r²SCAN gives a Zn atom (neighbours O at 1.91, 1.91, 1.93 and 2.09 Å; nearest metal Zn at 2.87 Å; 2.53 Å from the defect) at interstitial H (charge 0; as H on metal; nearest metals Zn at 1.8 Å, In at 2.4 Å, Zn at 2.5 Å, In at 2.9 Å and Ga at 3.2 Å) in InGaZnO4 in a low-density amorphous state at 5.53 g/cm³ (remark: a learned potential made the glass; the isotropic part lacks core polarization; this form is never the stable one in HSE06) an a_iso(⁶⁷Zn) of -8.2 MHz, a ⁶⁷Zn hyperfine coupling Axx (smallest-magnitude principal value) of -7.6 MHz, a principal value of A(⁶⁷Zn) with the second-largest magnitude of -8.2 MHz and a ⁶⁷Zn HFC tensor principal value of greatest magnitude of -8.6 MHz.
HSE06 on r2SCAN geometries predicts that a Zn atom (neighbours O at 1.94, 1.95, 1.98 and 2.00 Å; nearest metal Zn at 2.70 Å; 4.2 Å from the defect) at an O vacancy (charge +1; the missing O was bonded to 2 Ga and 1 Zn; nearest metals Ga at 1.4 Å, Ga at 1.7 Å, Zn at 2.6 Å, Zn at 3.1 Å and Zn at 3.2 Å) in amorphous gallium zinc oxide with an atomic Ga:Zn ratio of 1:5 (remark: not checked against measurements; a learned potential made the glass; the structure isn't a minimum in HSE06; the isotropic part lacks core polarization; this form is never the stable one in HSE06) has an a_iso(⁶⁷Zn) of 6.2 MHz, a ⁶⁷Zn hyperfine coupling Axx (smallest-magnitude principal value) of 4.7 MHz, a principal value of A(⁶⁷Zn) with the second-largest magnitude of 5.1 MHz and a ⁶⁷Zn HFC tensor principal value of greatest magnitude of 8.9 MHz.
LAK on r2SCAN geometries predicts that a Zn atom (neighbours O at 2.01, 2.03 and 2.15 Å; nearest metal Zn at 2.90 Å; 1.8 Å from the defect) with the most spin in its sphere at an O vacancy (charge +1; the missing O was bonded to 4 Zn; nearest metals Zn at 1.8 Å, Zn at 2.4 Å, Zn at 2.5 Å, Zn at 2.5 Å and Ga at 3.2 Å) in amorphous gallium zinc oxide with an atomic Ga:Zn ratio of 1:2 (remark: not checked against measurements; a learned potential made the glass; the isotropic part lacks core polarization; this form is never the stable one in HSE06) has an a_iso(⁶⁷Zn) of 546 MHz, a ⁶⁷Zn hyperfine coupling Axx (smallest-magnitude principal value) of 536 MHz, a principal value of A(⁶⁷Zn) with the second-largest magnitude of 537 MHz and a ⁶⁷Zn HFC tensor principal value of greatest magnitude of 565 MHz.
HSE06 on r2SCAN geometries predicts that a Zn atom (neighbours O at 1.95, 1.99 and 2.05 Å; nearest metal Ga at 2.67 Å; 1.63 Å from the defect) with the most spin in its sphere at an O vacancy (charge +1; the missing O was bonded to 1 Ga and 2 Zn; nearest metals Ga at 1.6 Å, Zn at 1.6 Å, Zn at 2.5 Å, Ga at 3.3 Å and Ga at 3.3 Å) in amorphous gallium zinc oxide with an atomic Ga:Zn ratio of 1:1 (remark: not checked against measurements; a learned potential made the glass; the isotropic part lacks core polarization; this form is never the stable one in HSE06) has an a_iso(⁶⁷Zn) of 381 MHz, a ⁶⁷Zn hyperfine coupling Axx (smallest-magnitude principal value) of 369 MHz, a principal value of A(⁶⁷Zn) with the second-largest magnitude of 370 MHz and a ⁶⁷Zn HFC tensor principal value of greatest magnitude of 405 MHz.
r²SCAN predicts that a Zn atom (neighbours O at 1.91, 1.93 and 1.98 Å; nearest metal Zn at 2.87 Å; 3.93 Å from the defect) at an O vacancy holding one H (charge 0; as H on metal; the missing O was bonded to 1 Ga and 3 Zn; nearest metals Zn at 1.8 Å, Ga at 1.9 Å, Zn at 2.2 Å, Zn at 2.7 Å and Zn at 3.5 Å) in a-InGaZnO (In:Ga:Zn = 1:3:6) (remark: not checked against measurements; a learned potential made the glass; it may ionize in a larger cell; the isotropic part lacks core polarization; this form is never the stable one in HSE06) has an a_iso(⁶⁷Zn) of 67.9 MHz, a ⁶⁷Zn hyperfine coupling Axx (smallest-magnitude principal value) of 62.8 MHz, a principal value of A(⁶⁷Zn) with the second-largest magnitude of 65.1 MHz and a ⁶⁷Zn HFC tensor principal value of greatest magnitude of 75.9 MHz.
r²SCAN predicts that a Zn atom (neighbours O at 1.91, 1.98 and 2.05 Å; nearest metal In at 3.00 Å; 2.16 Å from the defect) at an O vacancy holding one H (charge 0; as H on metal; the missing O was bonded to 1 In and 2 Zn; nearest metals In at 1.6 Å, Zn at 2.2 Å, Zn at 2.4 Å, Zn at 3.1 Å and Ga at 3.4 Å) in a-InGaZnO (In:Ga:Zn = 1:1:2) (remark: not checked against measurements; a learned potential made the glass; it may ionize in a larger cell; the isotropic part lacks core polarization; this form is never the stable one in HSE06) has an a_iso(⁶⁷Zn) of 92.0 MHz, a ⁶⁷Zn hyperfine coupling Axx (smallest-magnitude principal value) of 86.0 MHz, a principal value of A(⁶⁷Zn) with the second-largest magnitude of 89.0 MHz and a ⁶⁷Zn HFC tensor principal value of greatest magnitude of 102 MHz.